DFT results

Crystal, Space group, Theory, Volume [Å³/atom]
Re2C, No. 194, r²SCAN, 11.5
ZrNF, No. 129, r2SCAN+D4, 12.1